Task: estimate the DFT-HSE06 result for NiSc₃ in Immm.
Answer: near-Fermi-level density of states (DOS, window half-width ≈ 0.4 eV) 0.752 states/eV per atom

Task: estimate the DFT (LDA) result for GaIn₂PSb₂ in P3m1 (remark: doubtful: it includes the strain energy of another functional's geometry).
Answer: E_f -0.09 eV atom⁻¹